First-principles data

Within RPBE//r2SCAN+rVV10, the reaction Ti(OiPr)4 → Ti(OiPr)3* + OiPr* (dissociative adsorption) on clean (101) facet of anatase TiO2 (surface cell area 1.16 nm²) (remark: not checked against measurements) is found to have an energy of adsorption before reaction, with negative values for bound states of 0.94 eV, a reaction energy relative to the separated reactants of 0.69 eV and a product energy referenced to the separated reactants, at the energetically preferred site found of 0.31 eV. a shorted thin-film capacitor of wurtzite-structured AlN(0001) with Ti-terminated TiN(111) as top and bottom electrodes (8 cation planes thick, rock-salt TiN strained to fit the film, abrupt single-domain model, with 1/3 N removed for each outermost cation at its top interface, at the top electrode) was studied in PBEsol on r2SCAN+rVV10 geometries (remark: the same calculation in r2SCAN+rVV10 missed its lab check; sensitive to spin; includes any change in the interface's bonding), where its electron barrier change ΔΦn upon polarization switching (away from the electrode minus toward it) equals -0.64 eV. Within HSE06 on r2SCAN geometries, an O atom (bonded to 3 In and 1 Zn; 2.61 Å from the defect) at an O vacancy (charge +2; the missing O was bonded to 2 In and 1 Ga; nearest metals Ga at 2.1 Å, In at 2.3 Å, In at 3.2 Å, In at 3.2 Å and Zn at 4.0 Å) in a-InGaZnO4 (low density, 4.75 g/cc) (remark: such values missed their lab check; a learned potential made the glass; includes a lasting rearrangement of the glass) is found to have a ¹⁷O quadrupolar coupling constant C_Q of -3.42 MHz. An O atom (bonded to 1 In and 2 Ga; 3.34 Å from the defect) at an O vacancy holding two H (charge +2; as one H on metal and a hydroxyl; the missing O was bonded to 3 Ga; nearest metals Ga at 1.8 Å, Ga at 2.3 Å, Ga at 2.7 Å, Ga at 3.0 Å and Ga at 3.0 Å) in amorphous In-Ga-O with In:Ga = 1:2 was studied in DFT (r2SCAN) (remark: not checked against measurements; a learned potential made the glass; without the cell's charged background, about 0.2 eV higher per unit of positive charge; with the core hole its sign may differ), where its initial-state contribution to the O 1s binding energy shift from the average over O atoms in the defect-free film equals 0.18 eV and its O 1s BE shift (initial state only, same atom, defective minus pristine) equals 0.41 eV. Within HSE06 (partly with r2SCAN force constants) + T-matrix and Boltzmann transport, interstitial Ta in diamond cubic Si (Fd-3m) (charge +2, 3 unpaired electrons, no free-carrier scattering, 1e20 defects/cm³, 300 K, relaxation-time approximation) (remark: the same calculation in r2SCAN missed its lab check on dopants that give free carriers; leaves out scattering by the defect's spin or reorientation) is found to have a phonon frequency at 50% thermal conductivity accumulation of 1.2 THz and a phonon mean free path at 50% cumulative thermal conductivity of 830 nm. Within DFT (r2SCAN), a Zn atom (bonded to 4 O; 3.64 Å from the defect) at interstitial H (charge +1; as a hydroxyl; nearest metals Zn at 2.3 Å, Zn at 2.5 Å, Zn at 2.5 Å, Zn at 2.6 Å and Zn at 2.7 Å) in amorphous Ga-Zn-O with Ga:Zn = 1:5 (remark: not checked against measurements; a learned potential made the glass; without the cell's charged background, about 0.2 eV higher per unit of positive charge; with the core hole its sign may differ) is found to have an initial-state contribution to the Zn 1s binding energy shift from the average over Zn atoms in the defect-free film of -0.33 eV and a Zn 1s BE shift (initial state only, same atom, defective minus pristine) of 0.00 eV. Within harmonic transition-state theory on rev-vdW-DF2, the reaction Al(N(CH3)2)(EtCp)* → Al(EtCp)* + N(CH3)2* on Al/Co-terminated CoAl(110) (remark: this method missed its lab check on barriers; an adsorbate's ring lies on the surface, and has nearly left its metal) is found to have a log₁₀ of the forward rate constant kf (s⁻¹) at 200 °C of 3.2, a log₁₀ of the forward rate constant kf (s⁻¹) at 300 °C of 5.0 and a log₁₀ of the forward rate constant kf (s⁻¹) at 400 °C of 6.2. Within ωB97X-D3(BJ), gaseous VO(OEt)3⁻ (doublet, anion of: triethoxooxovanadium) is found to have a zero-point energy correction of 5.815 eV.